compound  case  method  remark  Ru 3d5/2 binding energy (referenced to the Fermi level, calibrated to one measured line) [eV]  Ru 3d5/2 CLS relative to the substrate component [eV]
Ru(0001), with a full layer of H in fcc hollows  surface Ru atom (bonded to 2 H and 9 Ru, and to Hf of the adsorbate; level with the adsorbate-free surface's top heavy atom; one of 2 alike) beside reacted Hf(OEt)4 (turned into C8H21HfO4 (with H from the slab, on Ru)), coverage 0.63 per nm²  RPBE ΔSCF on r2SCAN+rVV10 geometries  its lab check passed, but had no case like this; other products may be lower  279.70  -0.29